Calculated properties

H-covered 4H-SiC(0001) with bilayer steps, apart from the reacting sites, reaction SiCl2(g) → SiCl2* (addition to dangling bonds; the Si atom bridges the two sites) at an atom of a step's edge and a top atom bonded to it (bare C and bare Si), slab model with a 2.62 nm² lateral cell | HSE06-D3(BJ)//r²SCAN+rVV10 (remark: not checked against measurements) | reaction energy from separated reactants to product: -2.52 eV
aqueous reaction of HF2⁻ and NH4⁺ with Si(OH)3-NHSiH3 (a model cluster for Si3N4) that breaks the Si–N bond, explicit solvation by 3 extra waters, 1 molar etchant in preassociated form, associative channel | LC-ωPBE-D3(BJ)/SMD//B3LYP-D4 (remark: this method missed its lab check; in ωB97M-V/SMD it lies below a neighboring minimum, so is no barrier from that side) | G_rel of the 3rd TS (Si-N bond-breaking step, T = 25 °C, zero at isolated reactants): 2.3 kJ mol⁻¹
Ir (space group Fm-3m), vanadium substitutional | PBEsol + defect scattering theory (remark: spin-orbit coupling would change it) | residual resistivity increase per at.% of defects, dilute limit: 2.17 μΩ cm per at.%
monoclinic (P21/c) ZrO2 with Al on 6.25% and Y on 6.25% of cation sites and compensating vacancies on 3.12% of O sites, zero pressure, one Zr28Al2Y2O62 SQS | r²SCAN+rVV10 | average effective coordination number of O: 3.3 | mean O bond length: 2.121 Å
clean α-Al2O3(0001), C atom (bonded to 3 H and C; C-C 1.49 Å) of intact adsorbed acetone, θ = 0.73 nm⁻² | r²SCAN ΔSCF on r²SCAN+rVV10 geometries (remark: not checked against measurements; less sure, as electrons probably drifted into a level that the hole pulls down) | core-level C 1s binding-energy shift (relative to C bonded to 3 H and C in gaseous acetone): 0.62 eV | final-state (screening) part of the C 1s shift (relative to C bonded to 3 H and C in gaseous acetone): -0.84 eV
aqueous-phase water attack on the phosphosilicate glass (PSG) model cluster PO(OH)2-OPO(OH)2 with rupture of the P–O bond, adduct-free direct route in pure H₂O, 3 explicit waters in addition to the reactants | DLPNO-CCSD(T)/CBS//B3LYP-D4 plus ωB97M-V/SMD solvation (remark: this method missed its lab check; the change with temperature is unreliable) | log10 k (Eyring, per bond, k in s⁻¹, 80 °C, pure water): -3.1 | log10 k (Eyring, per bond, k in s⁻¹, 160 °C, pure water): -0.2
wurtzite-structure Ga0.75Sc0.25N with 2.08% of its cation sites occupied by Y, zero pressure, one Ga35Sc12YN48 SQS | LDA (remark: not checked against measurements) | static k value perpendicular to the c-axis at fixed strain: 10.81 | static relative permittivity εr along c at constant strain: 13.15
amorphous Ga-Zn mixed oxide with a molar Ga-to-Zn ratio of 5:1, O atom (bonded to 3 Ga; to 4 Ga without the defect; 2.05 Å from the defect) at an O vacancy (charge +2; the missing O was bonded to 3 Ga; nearest metals Ga at 2.3 Å, Ga at 2.3 Å, Ga at 2.6 Å, Ga at 2.8 Å and Ga at 3.5 Å) | r2SCAN (remark: such values missed their lab check; a learned potential made the glass) | ¹⁷O NMR quadrupolar coupling parameter C_Q: 4.22 MHz | electric field gradient asymmetry parameter: 0.47
clean Ru(0001), reaction RuCp2 → C10H9Ru* + H* (by C-H scission; RuCp2 = bis(cyclopentadienyl)ruthenium) at a full inhibitor layer of butanethiol (bound by BuSH → C4H9S* + ½ H2; 5.7 per nm²), 1.57 nm² of surface per supercell | optB88-vdW//r²SCAN+rVV10 (remark: not checked against measurements; from a constrained structure, not a true saddle) | saddle-point energy relative to the isolated reactants: 5.77 eV | activation barrier from the adsorbed state: 6.52 eV | change in transition-state energy due to the inhibitor (inhibited − uninhibited, most favorable site on each): 7.32 eV
freestanding HfO2 membrane with (010) faces and 6 cation layers, derived from the monoclinic P21/c polymorph, O → 2 F substitution, 2 per 26 Å² on each side | HSE06 on r²SCAN+rVV10 geometries (remark: not checked against measurements; the k-mesh can miss a band edge) | E_vac − E_VBM averaged over both surfaces: 10.02 eV | electron affinity E_vac − EC (avg. of both sides): 4.17 eV | calculated electronic band gap (counting any surface states): 5.8 eV
amorphous-phase GeS2, reaction Ge-S + H2O → Ge-OH + H-S of one molecule with one Ge-S bond, at one 2.14 Å bond picked for a low transition state and for a low product, with the attacked Ge bonded to 3 S, and the leaving S to 2 Ge at an angle of 100° to the bond, with the molecule beside it, before it reacts | r²SCAN+rVV10 (remark: a learned potential made the glass) | d(Ge–S) between the attacked and leaving atoms: 2.18 Å | Ge(attacked)–O(molecule) distance: 1.94 Å | distance of the transferred hydrogen atom from the molecule's oxygen atom: 1.03 Å | distance between the leaving S and the transferred H: 3.88 Å
dissociation of an isolated MoO2I molecule into MoO2 and I⁻ upon capture of a free electron | ωB97M-V//ωB97X-D3(BJ) (remark: not checked against measurements) | thermochemical reaction threshold ΔE(0 K): 0.14 eV